monoclinic TaNb2VO10 (Pm), uniaxial strain ∥ [010]: +1.2% by PBE => largest Ta–ligand distance in the first coordination shell 2.227 Å, average transverse strain -0.364 %
monoclinic Ta3Ge2Si4 (C2), uniaxial strain ∥ [100]: +2% by PBE => largest Ta–ligand distance in the first coordination shell 3.297 Å, average transverse strain -0.328 %
orthorhombic TaW (Cmmm), biaxially strained by +2.4% in the (001) plane by PBEsol => largest Ta–ligand distance in the first coordination shell 2.855 Å, strain perpendicular to the (001) plane -2.417 %
monoclinic strontium aluminum tantalate (C2/m), uniaxial strain ∥ [010]: +3% by PBEsol => largest Ta–ligand distance in the first coordination shell 1.995 Å, average transverse strain -0.656 %
monoclinic TaNbMo2As4 (Pm), biaxially strained by -3.6% in the (001) plane by PBE => largest Ta–ligand distance in the first coordination shell 2.777 Å, strain perpendicular to the (001) plane 3.639 %
orthorhombic TaV2CN2 (Amm2), biaxially strained by -1.6% in the (001) plane by r²SCAN => largest Ta–ligand distance in the first coordination shell 2.186 Å, strain perpendicular to the (001) plane 0.929 %
M'-type yttrium tantalate, biaxially strained by +2.4% in the (010) plane by PBEsol => largest Ta–ligand distance in the first coordination shell 2.217 Å, strain perpendicular to the (010) plane -2.260 %
rhombohedral Na2TaNbO6 (R3) by PBEsol (remark: doubtful) => largest Ta–ligand distance in the first coordination shell 2.049 Å
TaNbAsP (Imm2), -0.5% biaxial strain in the (100) plane by PBE => largest Ta–ligand distance in the first coordination shell 2.621 Å, strain perpendicular to the (100) plane 0.426 %
orthorhombic TaNb3N4 (Pmm2), uniaxial strain ∥ [010]: +3% by PBE => largest Ta–ligand distance in the first coordination shell 2.240 Å, average transverse strain -0.511 %
WTa3O8 (Pmmm), -1.6% uniaxial strain along [100] by PBE => largest Ta–ligand distance in the first coordination shell 2.081 Å, average transverse strain 0.432 %
orthorhombic tantala (Cmmm), biaxially strained by +0.8% in the (001) plane by PBEsol => largest Ta–ligand distance in the first coordination shell 2.214 Å, strain perpendicular to the (001) plane -0.086 %
monoclinic Ta2PdS6 (C2/m), uniaxial strain ∥ [010]: +1.5% by PBE+D3(BJ) => largest Ta–ligand distance in the first coordination shell 2.592 Å, average transverse strain -0.290 %
monoclinic Ta2WC3 (C2/m), uniaxial strain ∥ [010]: -2.4% by PBEsol => largest Ta–ligand distance in the first coordination shell 2.230 Å, average transverse strain 0.716 %
Ta3Ti2C5 (C2/m), -1.5% uniaxial strain along [010] by r²SCAN => largest Ta–ligand distance in the first coordination shell 2.246 Å, average transverse strain 0.242 %
orthorhombic TaTiO4 (Cmmm), biaxially strained by -1.5% in the (100) plane by PBE => largest Ta–ligand distance in the first coordination shell 2.017 Å, strain perpendicular to the (100) plane 0.562 %
TiTaNbN3 (Imm2), +3.6% biaxial strain in the (010) plane by r²SCAN => largest Ta–ligand distance in the first coordination shell 2.241 Å, strain perpendicular to the (010) plane -1.571 %
orthorhombic HfTaSi (Amm2) by PBE => largest Ta–ligand distance in the first coordination shell 2.981 Å
monoclinic TaVP2 (C2), biaxially strained by -0.5% in the (001) plane by r²SCAN => largest Ta–ligand distance in the first coordination shell 2.555 Å, strain perpendicular to the (001) plane 0.218 %
orthorhombic Pb2BiTaO6 (Amm2), biaxially strained by +1% in the (001) plane by PBEsol => largest Ta–ligand distance in the first coordination shell 1.927 Å, strain perpendicular to the (001) plane -1.711 %
orthorhombic HfZr2Ta3N6 (Pmm2), biaxially strained by +1% in the (010) plane by PBE => largest Ta–ligand distance in the first coordination shell 2.320 Å, strain perpendicular to the (010) plane -0.450 %
Ta2NbAl9 (Fmmm) by PBE => largest Ta–ligand distance in the first coordination shell 2.889 Å
orthorhombic Ta2NbW3 (Cmmm), biaxially strained by -1% in the (001) plane by r²SCAN => largest Ta–ligand distance in the first coordination shell 2.795 Å, strain perpendicular to the (001) plane 1.284 %
orthorhombic TaNbMo2Ni12 (Pmm2), biaxially strained by -0.75% in the (001) plane by LDA => largest Ta–ligand distance in the first coordination shell 2.572 Å, strain perpendicular to the (001) plane 0.671 %